orthorhombic ZrTi₂Ge [Cmcm]
functional: r²SCAN
formation enthalpy: -0.62 eV/atom